First-principles data

Formula & Symmetry & Case & Functional & Result \\
\hline
PbGe2C & P3m1 & -3% biaxial strain in the (0001) plane & LDA & density of electronic states g(E) within roughly 0.2 eV on either side of the Fermi level 0.431 states/eV per atom; mean carrier speed at the Fermi energy 5.857 10⁵ m/s \\
NiSi & Pnma & on the lattice of PdSi & LDA & density of electronic states g(E) within roughly 0.2 eV on either side of the Fermi level 0.376 states/eV per atom \\
antiperovskite Cr$_{3}$GaN & - & -1% biaxial strain in the (001) plane & SCAN & density of electronic states g(E) within roughly 0.2 eV on either side of the Fermi level 0.857 states/eV per atom \\
Ti2Ag & I4/mmm & +2% biaxial strain in the (001) plane, other dimensions held & PBEsol & density of electronic states g(E) within roughly 0.2 eV on either side of the Fermi level 0.661 states/eV per atom; mean carrier speed at the Fermi energy 3.458 10⁵ m/s; strain-induced change in total energy 9.963 meV per atom; direction-averaged in-plane stress σ$_{ip}$ (positive for tension) 4.661 GPa \\